DFT-r2SCAN gives NaFeNb₂O₆ (P4₂/nmc, No. 137) a largest atomic moment of 3.34 μB, a magnetisation of 0.37 T, a size of the spin polarisation at Fermi level of 45 % and a lead of parallel spins over the best other order of 5 meV per magnetic atom.